## Cl-terminated (1̄11) surface of monoclinic HfO₂ with 9.2 Cl atoms per nm², reaction Hf* + 4 Cl* + 2 N2H4(g) → Hf vacancy + HfCl4(N2H4)2(g) at a top Hf atom (originally bonded to 4 O and 3 Cl), A = 1.31 nm² per surface cell
HSE06-D3(BJ)//r²SCAN+rVV10 results
remark: not checked against measurements; includes the strain of a crowded layer; may include a rearrangement of the surface
overall energy of reaction per atom etched: -0.30 eV

## otherwise adsorbate-free Ge(001)-(2×1) capped by one monolayer of Si, reaction Cl* + H* → HCl(g) (recombinative desorption) at neighbouring atoms of two dimers in one row (Si-Cl and Si-H), lateral cell area of 2.56 nm²
r²SCAN+rVV10 results
remark: the saddle may be that of another motion
ZPE contribution to the activation energy: -0.05 eV